Simulation summary

Compound; Method; Remark; Result
WS2(0001) contacted by Y3Ge4(001); r2SCAN+rVV10 with HSE06 band edges; this method failed a lab check: a barrier's change between two metals on one substrate; "n-SBH 0.37 eV; p-SBH 1.14 eV"
R3m InSe(0001) on Cmcm KCuO2(010); r2SCAN+rVV10; -; "work of separation W_sep 0.16 J m-2; minimum interfacial distance 3.27 angstrom; interfacial dipole energy 1.08 eV"